MoCo2B4 in Immm, single-crystalline, (010) top surface, in-plane current with I ⟂ [100], specularity parameter p = 0 at all surfaces; r²SCAN + a Boltzmann size-effect model (remark: not checked against measurements; its bulk resistivity comes from a calculation that missed its lab check); line resistivity at 295 K (5 nm CD, aspect ratio 1) 65.3 μΩ cm; line resistivity at 295 K (10 nm CD, aspect ratio 1) 40.4 μΩ cm; line resistivity at 295 K (20 nm CD, aspect ratio 1) 27.6 μΩ cm
bare, unpassivated (001) surface of the C54 polymorph of TiSi2, F atom (bonded to C, and to Ti of the surface) of intact adsorbed octafluorocyclobutane, θ = 0.64 nm⁻²; r²SCAN ΔSCF on r²SCAN+rVV10 geometries (remark: not checked against measurements; the thin slab distorts; the surface is metastable, as it has a lower form; at best metastable, as a reacted form is lower); ΔBE(F 1s) vs. F bonded to C in C4F8(g) (adsorbate-free surface work function Φ added) -2.16 eV; F 1s BE shift, initial-state part (adsorbate-free surface WF added, reference: F bonded to C in gas-phase C4F8) 0.91 eV; F 1s BE shift due to final-state effects, referenced to F bound to C in C4F8 vapor (WF of the adsorbate-free surface added to the BE) -3.07 eV
HfS2 in P-3m1, 1T, tension along [2-1-10], other stresses relaxed; optB88-vdW (remark: past the first instability in r2SCAN+rVV10); σ_true (tension, ε = 15%) 14.1 GPa; σ_true (tension, ε = 17.5%) 15.7 GPa; σ_true (tension, ε = 20%) 17.0 GPa; σ_true (tension, ε = 22.5%) 18.1 GPa; σ_true (tension, ε = 23.8%) 18.5 GPa; σ_true (tension, ε = 24.6%) 18.6 GPa
BiSbTe3 in P2/m, bismuth-site silver, ordered alloy; HSE06 + a hydrogenic model with r²SCAN's band mass (remark: an unsure finite-size correction; spin-orbit coupling matters here, and is left out; less sure for a partly filled d or f shell; this method missed its lab check); transition level ε(0/−) measured from the VBM 0.00 eV; transition level ε(0/−) measured down from the CBM 0.63 eV; transition level ε(−/2−) measured from the VBM 0.00 eV; transition level ε(−/2−) measured down from the CBM 0.63 eV
cyclo[CH2CH2CH2CH2CH2CH2] adsorbed on Si/Ti-terminated Ti5Si3(0001); detailed balance with unit sticking on rev-vdW-DF2 (remark: this method missed its lab check on binding energies; the program warned about an electronic state); log10(k_des/s⁻¹) at 200 °C 8.3; log10(k_des/s⁻¹) at 300 °C 9.5; log10(k_des/s⁻¹) at 400 °C 10.3
monoclinic ZrO2 in P21/c, Co on Zr's site, charge -1, spin 2, about C1 symmetry, nucleus: Zr with 7 O at 2.05 to 2.29 Å, 3.82 Å from the atom with the most spin; HSE06 (remark: hardly checked against measurements for such a metal; the isotropic part is numerically unsure by about 3 MHz; the isotropic part lacks core polarization); ⁹¹Zr hyperfine interaction tensor eigenvalue closest to zero -4.58 MHz; intermediate-magnitude principal value of the ⁹¹Zr hyperfine tensor -4.64 MHz; ⁹¹Zr principal hyperfine coupling constant of largest magnitude -6.74 MHz
non-crystalline GeO2, one He atom, at one cell's bottleneck, in a ring of 7 Ge and 7 O atoms, centred 2.27 Å from the nearest atom of the undisturbed glass, closest contact He to O 2.55 Å; r²SCAN+rVV10 (remark: not checked against measurements; a learned potential made the glass); energy barrier for permeation from the gas phase to the highest saddle point on the most favourable path through the glass 0.12 eV; migration barrier from the lowest-energy site to the highest saddle point on the most favorable path through the glass 0.15 eV; permeation-barrier zero-point correction ΔE_ZPE 0.03 eV
non-crystalline Ga-Zn oxide of metal composition Ga:Zn = 2:1, Ga atom (with a share of the trapped electrons; neighbours O at 1.91, 1.93 and 1.94 Å; nearest metal Ga at 2.65 Å; 1.49 Å from the defect) at an O vacancy (charge 0; the missing O was bonded to 2 Ga and 1 Zn; nearest metals Ga at 1.4 Å, Ga at 1.5 Å, Zn at 2.1 Å, Zn at 3.1 Å and Ga at 3.1 Å); LAK on r²SCAN geometries (remark: such values missed their lab check; a learned potential made the glass); ⁷¹Ga NMR quadrupolar coupling parameter C_Q 25.1 MHz; quadrupole asymmetry parameter η 0.53
GaN, gallium-site iron neighboring a beryllium interstitial, charge +1, spin 2, about Cs symmetry, nucleus: N with 1 Be at 1.65 Å, 3 Ga at 1.98 to 2.03 Å and 1 Fe at 2.19 Å, 2.19 Å from the atom with the most spin, mean of 2 alike; r²SCAN on HSE06 geometries (remark: the sign means little, as η is near 1); ¹⁴N nuclear quadrupole coupling constant -0.79 MHz
zinc-blende GaP in F-43m, Cd on Ga's site next to a vacancy of P, charge +1, spin 1/2, about Cs symmetry, nucleus: Ga with 4 P at 2.36 to 2.39 Å, 3.68 Å from the atom with the most spin, mean of 2 alike, the lower in isotropic coupling's size of 2 such; r²SCAN on HSE06 geometries (remark: this charge is never the stable one); N↑ − N↓ in the atom's Voronoi cell 0.007 electrons
the reaction Al(Me-amd)(C2H5)2* → Al(Me-amd)(C2H5)* + C2H5* on Al/Cu-terminated θ-CuAl2(101), Me-amd: N,N'-dimethylacetamidinate; rev-vdW-DF2; d(Al–C) at the transition state for the bond being cleaved 2.42 Å; modulus of the imaginary harmonic frequency of the transition structure on a rigid slab 45 cm^-1; q_Bader(ads) at the TS -0.29 e; ZPE correction to the forward barrier -0.01 eV
InAl3As4 in P-43m, interstitial Si, an ordered alloy, with the pure elements as reservoirs; HSE06 (remark: a lower state may be missing; the guest may have taken a host atom's site; not checked against measurements); formation energy E_f of the defect with charge +4 for a Fermi level at the top of the valence band 1.19 eV
amorphous In-Ga oxide (In:Ga = 1:5), O atom (bonded to 1 In and 2 Ga; 3.58 Å from the defect) at an O vacancy holding one H (charge +1; as H on metal; the missing O was bonded to 1 In and 2 Ga; nearest metals Ga at 1.9 Å, Ga at 2.1 Å, In at 2.2 Å, Ga at 3.6 Å and Ga at 3.6 Å); LAK on r²SCAN geometries (remark: such values missed their lab check; a learned potential made the glass); nuclear quadrupole coupling constant C_Q of ¹⁷O 5.69 MHz
a free-standing (100) film of 6 cation layers cut from polar orthorhombic (Pca21) ZrO2, polar axis c, 1×2 cell, bare, doped with 1 Al for Zr and 1 F for O per 51 Å² cell, dopants in the middle layers; r²SCAN on r²SCAN+rVV10 geometries (remark: not checked against measurements; the doped film is only metastable); E_sol per Al (corundum + HF → monoclinic ZrO2 + H2O) -0.164 eV per Al; absolute change in vacuum-level offset upon doping 0.05 eV
bare (111)-oriented Pt, band of the antisymmetric Pt-O stretch of O bonded to three Pt (2 modes per cell) at the reacting site after the step RuO4 → RuO3* + O*, computational cell 1.1 nm² in area; r²SCAN+rVV10 (remark: such values missed their lab check in r2SCAN+rVV10; the product may have lower forms); intensity-weighted mean harmonic frequency 408 cm^-1
amorphous SiO2 with 4.1 OH/nm², band of the O-H stretch of hydrogen-bonded OH bonded to Si (the higher in wavenumber of 2 such; one mode per cell) at the reacting site after the step (O)2Hf(NEtMe)2* + H2O → (O)2Hf(NEtMe)(OH)* + HNEtMe (earlier: Hf(NEtMe)4 binds at O-H and loses NEtMe as HNEtMe, then the grafted group loses NEtMe as HNEtMe to another O-H), computational cell 1.5 nm² in area; rev-vdW-DF2 (remark: not checked against measurements; one small patch, and a learned potential made the glass; the product may have lower forms); absolute IR intensity A per cell (E-field perpendicular to the surface) 11 km/mol